Formula & Symmetry & Method & Result \\
\hline
Li$_2$Na$_3$O$_5$Sb & Cm, #8 & HSE & average distance between Li and its 4 nearest neighbours 2.108 Å; average distance between Na and its 4 nearest neighbours 2.253 Å \\
LiNa$_4$O$_5$Sb & Cm, #8 & HSE & average distance between Li and its 4 nearest neighbours 2.155 Å; average distance between Na and its 4 nearest neighbours 2.284 Å \\
Na2Li3SbO5 & Cm & HSE & average distance between Li and its 4 nearest neighbours 2.101 Å; average distance between Na and its 4 nearest neighbours 2.197 Å \\
LiNa$_3$O$_4$Pt & Cm, #8 & r²SCAN & average distance between Li and its 4 nearest neighbours 2.119 Å; average distance between Na and its 4 nearest neighbours 2.303 Å \\
K2LiBP2 & C2/m & GGA-PBEsol & average distance between Li and its 4 nearest neighbours 2.651 Å \\
AgLiO$_4$Sb$_2$ & Pm, #6 & GGA-PBEsol & average distance between Li and its 4 nearest neighbours 2.075 Å; average distance between Ag and its 4 nearest neighbours 2.415 Å \\